DFT results

ωB97M-V//r²SCAN+rVV10 gives the ligand transfer Cl* + Al(CH3)3 → CH3* + AlCl(CH3)2, which hands CH3 to a top Cu atom (originally bonded to 3 Cl) on (110) surface of CuCl (periodic surface cell, 1.60 nm² in area) (remark: not checked against measurements; the whole slab distorted, so it may not be the real surface) an energy of the most strongly bound state found (relative to the separated reactants) of -0.72 eV.

HISS predicts that S on O's site in HfZrO4 [Pc] (on the O site with 2 Hf + 1 Zr neighbours at a mean 2.11 Å, net spin 1 μB at charge +3 and 0 μB at charge +2, in a metastable form at charge +2) (remark: one charge is never the lowest (negative U); such values missed their lab check) has an emission width at 0 K (electron capture at charge +3) of 0.69 eV.